Computed values

Cl diffusion along the coherent interface of Ir(111) with Ru(0001), matched at 1:1 surface cells, rotated by 0°, Ru strained by 0.5% and 0.5%
functional: r2SCAN meta-GGA
remark: this method missed its lab check; an idealized interface
migration energy of the substitutional chlorine–iridium vacancy complex along [-101]: 3.15 eV
migration energy of the substitutional chlorine–iridium vacancy complex along [1-21]: 3.15 eV